ordered HgSi0.5Ge0.5Se (space group Pc, #7) by vdW-DF2 (remark: doubtful: it relaxed to a cell whose proportions differ from the given one's by over 8%) → heat of formation -0.1 eV/atom
PbGe4S2Se3 (space group R3m, #160) by DFT (LDA) (remark: doubtful: it includes the strain energy of another functional's geometry) → heat of formation -0.4 eV/atom
Ga3AlP2As2 (space group Fmm2), +1.8% shear strain between [010] and [001] by TM (remark: doubtful: the cell isn't fully relaxed) → strain-induced change in total energy 0.962 meV per atom, shear stress τ 1.122 GPa
H3OI (space group R3m, #160) by DFT (LDA) (remark: doubtful: it relaxed to a cell whose proportions differ from the given one's by over 8%) → minimum optical phonon frequency ω_min at the Γ point (imaginary modes negative) 157.0 cm⁻¹